* orthorhombic YScCu₂O₂TeSe in Imm2: PBEsol ΔE_mix vs. P4mm YScCu₂O₂Se₂ and P4mm YScCu₂O₂Te₂ 10.13 meV per atom